DFT results

crystal  case  theory  remark  result
V_O defect in the interface region of a-SiO2 on a-InGaZnO4, interface model 2  1.3 Å into the amorphous InGaZnO4 from interface 2, total charge +2, reaction: H in the O vacancy + H on a nearby anion → the vacancy + H2  HISS  one path at one site in one model; the reactants have a lower arrangement; not checked against measurements  forward activation energy 0.43 eV; reaction energy 0.17 eV
N dangling bond (back-bonded to two Si) near the nitrided SiO2/Si(001) interface  1.9 Å into the amorphous SiO2 from interface 2, total charge -1, reaction: N-H + H in a bond of the channel → bare N + H2  r2SCAN meta-GGA  one path at one site in one model; the bonds that change differ from those named; not checked against measurements  forward activation energy 1.16 eV; reverse energy barrier 0.12 eV; reaction energy 1.05 eV